Computed values

Calculations on As1 La1 Rh2 Sb1 (P4/nmm, #129) with r²SCAN yield a theoretical band gap E_g of 0.00 eV.
With HSE06, we obtain for Ag3Hg2In3Te8 (silver mercury indium telluride) (P-4, #81) a theoretical band gap E_g of 0.67 eV.
With HSE06, we obtain for the (100) Ba2 Hf1 S2 Se2 surface (I4/mmm, #139) (12.3 Å film) a theoretical band gap E_g of 1.50 eV.
Calculations on ZrS2Br2 (P-1) with HSE06+D3(BJ) yield a theoretical band gap E_g of 2.27 eV.
With LDA, we obtain for Y2AuZn (Fm-3m) a theoretical band gap E_g of 0.00 eV.
Calculations on BaPdS2 (barium palladium sulfide) (Cmcm, #63) with PBEsol yield a theoretical band gap E_g of 0.17 eV.
Calculations on the (100) surface plane of GaAl4Sb5 (gallium aluminum antimonide) (I-4m2, #119) (4.4 Å film) with PBEsol yield a theoretical band gap E_g of 1.17 eV. Experimentally, Al0.8Ga0.2Sb (alloy, F-43m) has a band gap of 1.49 eV (300 K, cast ingot, p-type 8.6e17 to 2.8e18 cm-3, optical).
Calculations on the (110) surface plane of Mg3La4Ge (magnesium lanthanum germanide) (P4/mmm, #123) (5.6 Å film) with HSE06 yield a theoretical band gap E_g of 0.00 eV.